{"compound": "Hf2TaB6", "space_group": "P6/mmm", "method": "PET-MAD-S 1.6 (machine-learned potential)", "lowest q = 0 optical phonon frequency ν_opt (minus sign if imaginary) [cm-1]": 169.3}
{"compound": "Ga6AlN3As4", "space_group": "Imm2", "method": "HSE06 hybrid DFT", "calculated minimum direct band gap [eV]": 0.419}
{"compound": "WFe4", "space_group": "I4/m", "method": "r2SCAN meta-GGA", "remark": "doubtful", "elastic modulus C33 [GPa]": 401.7, "elastic modulus C44 [GPa]": 191.2, "Poisson's ratio (Voigt–Reuss–Hill average)": 0.316, "polycrystalline longitudinal elastic wave velocity v_l [km s⁻¹]": 6.329, "polycrystalline shear wave velocity [km s⁻¹]": 3.284, "elastic Debye temperature θ_D [K]": 489.6}
{"compound": "Mg2CoCu3O6", "space_group": "Pm", "system": "↑↑↓ spin order", "method": "DFT (PBEsol)", "remark": "doubtful", "E − E(parallel-spin start) [meV per Co atom]": 20.05}